Simulation summary

K<sub>2</sub>Pd(CN)<sub>4</sub> (P-1, No. 2)
functional: HSE06
electronic part of the relative permittivity (ε<sub>el</sub>): 2.13
frequency of the lowest-lying optic mode at the zone centre: 57 cm^-1
highest optical phonon frequency for q → 0 including the nonanalytic term: 2263 cm^-1

garnet-type Cd<sub>3</sub>Sc<sub>2</sub>Ge<sub>3</sub>O<sub>12</sub>
functional: r2SCAN
total magnetic moment per atom: 0.00 μB/atom